an O vacancy with added H near the interface of orthorhombic Hf0.5Zr0.5O2(100) on amorphous SiO2 (0.7 Å into the orthorhombic Hf0.5Zr0.5O2 from interface 1) was studied in DFT (r2SCAN) (remark: one site in one model; the defect moves or rebonds away from this site; the passivant doesn't stay bonded at the defect; includes a wider rearrangement of the stack; its depth differs with its charge; not checked against measurements), where its binding energy (positive if bound) relative to a free H atom (Fermi level at the VBM of orthorhombic Hf0.5Zr0.5O2) equals 4.87 eV and its binding energy (positive if bound) relative to a free H atom (Fermi level at mid-gap of orthorhombic Hf0.5Zr0.5O2) equals 2.65 eV.